{"compound": "pristine Mo(110)", "system": "surface Mo atom (bonded to 10 Mo, and to Cl of the adsorbate; 0.1 Å above the adsorbate-free surface's top heavy atom; one of 4 alike) beside intact adsorbed Si2Cl6, coverage 0.89 per nm²", "method": "RPBE ΔSCF on r2SCAN+rVV10 geometries", "remark": "its lab check passed, but had no case like this; at best metastable, as a reacted form is lower", "binding energy E_b of the molybdenum 3d5/2 level with respect to the Fermi energy after calibration to one experimental line [eV]": 227.73, "Mo 3d5/2 chemical shift referenced to the substrate's own Mo 3d5/2 line [eV]": -0.17}